zinc blende MgSe by MACE-MPA-0 (machine-learned potential) → volume per atom 27.1 Å³/atom